Computed values

PBEsol gives C3Si7 (space group R3m) a formation energy of 0.2 eV per atom.
PBE gives Sc2FeO3S (space group P-6m2) (remark: doubtful: it includes the strain energy of another functional's geometry) a formation energy of -2.3 eV per atom.
PBE predicts that NaNiFeAs2 (space group I-4m2) has a formation energy of -0.3 eV per atom.
PBE gives Cs2AgSbI6 (space group Fm-3m) a formation energy of -0.9 eV per atom.